At the CCSD(T)//ωB97X-D3(BJ) level, the neutral Cl loss channel in DEA to gaseous GaCl$_{2}$(OH$_{2}$) leaving GaCl(OH$_{2}$)⁻ as a loosely bound complex (remark: not checked against measurements) shows a thermochemical onset at 0 K of 1.94 eV.

At the PBE0-D3(BJ)//ωB97X-D3(BJ) level, the gas-phase dissociative electron attachment e⁻ + SnMe3(tBu) → SnMe3 + tBu⁻ (remark: not checked against measurements) shows a thermochemical onset at 0 K of 2.66 eV.

According to B2GP-PLYP-D3(BJ)//ωB97X-D3(BJ), the gas-phase electron-impact dissociative ionization e + GeF$_{3}$Br → GeF$_{3}$⁺ + Br + 2e (remark: not checked against measurements) has a thermochemical onset at 0 K of 13.48 eV.

According to r2SCAN-D4//ωB97X-D3(BJ), dissociative electron attachment to gas-phase RhCl(OH) forming OH⁻ and RhCl (remark: not checked against measurements) has a thermochemical onset at 0 K of 1.59 eV.

According to B2GP-PLYP-D3(BJ)//ωB97X-D3(BJ), the gas-phase dissociative ionization e⁻ + TaF5(NCMe) → TaF5⁺ + MeCN + 2 e⁻ (NCMe: acetonitrile) (remark: not checked against measurements) has a thermochemical onset at 0 K of 14.42 eV.

According to CCSD(T)//ωB97X-D3(BJ), the gas-phase dissociative ionization e⁻ + SnClI3 → SnClI2⁺ + I + 2 e⁻ (remark: not checked against measurements) has a thermochemical onset at 0 K of 10.21 eV.

According to B2GP-PLYP-D3(BJ)//ωB97X-D3(BJ), the gas-phase dissociative electron attachment e⁻ + GeMe3(dmae) → GeMe2(dmae)⁻ + CH3 (dmae: 2-dimethylaminoethoxo) (remark: not checked against measurements) has a thermochemical onset at 0 K of 1.83 eV.

According to B2GP-PLYP-D3(BJ)//ωB97X-D3(BJ), the gas-phase dissociative electron attachment e⁻ + GaMe2Et → GaMeEt⁻ + CH3 (remark: not checked against measurements) has a thermochemical onset at 0 K of 2.19 eV.